First-principles data

We ran r2SCAN on SbP2O6 in Cmcm and found that its volume is 13.9 Å³ per atom.

We ran r2SCAN on Rh2ScSi2 in I4/mmm and found that its volume is 15.4 Å³ per atom.

We ran r2SCAN on AtB12Fr3H12 in R-3m and found that its volume is 15.3 Å³ per atom.

We ran r2SCAN on Ir2MnW in P4/mmm and found that its volume is 14.1 Å³ per atom.

When AgInSc2 in P4/mmm is calculated with r2SCAN, the volume is 21.3 Å³ per atom.

When Cu2Mg8Rh in C2/m is calculated with r2SCAN, the volume is 18.2 Å³ per atom.

We ran r2SCAN on Ba3Ga2Zn3 in Cmcm and found that its volume is 29.1 Å³ per atom.

We ran r2SCAN+rVV10 on C13H10N2O4 in P-1 and found that its volume is 9.3 Å³ per atom.

When BaBr6KPu in P42nm is calculated with r2SCAN+U, the volume is 42.0 Å³ per atom.

When Cu3F6K in P1 is calculated with r2SCAN, the volume is 13.1 Å³ per atom.

When Cl4Cs2Hg2Mn in I4/mmm is calculated with r2SCAN+rVV10, the volume is 29.8 Å³ per atom.

We ran r2SCAN on C3Cr4Ge3Ta2 in C2/c and found that its volume is 12.3 Å³ per atom.

When KCaVBr6 in C2/c is calculated with r2SCAN+U+rVV10, the volume is 32.7 Å³ per atom.

When B2Fe8YZr in P6/mmm is calculated with r2SCAN, the volume is 12.7 Å³ per atom.

When Nb6PtTi2 in C2/m is calculated with r2SCAN, the volume is 17.3 Å³ per atom.

When Cs2PaPm2Se6 in C2/m is calculated with r2SCAN+rVV10, the volume is 36.1 Å³ per atom.